Calculated properties

[r²SCAN+DMFT at 600 K with a fixed double counting] BaLaNb2O7 (Imma), double counting: fixed, bands: r2scan, kelvin: 600: smaller of the magnetic-ion shares of the valence and conduction band edge states in DMFT, taken as 0 when no gap exists or a wide band sets it = 0.00 %
[r2SCAN] Sr₅C₂Te (Cm): mean atomic volume = 38.4 Å³ per atom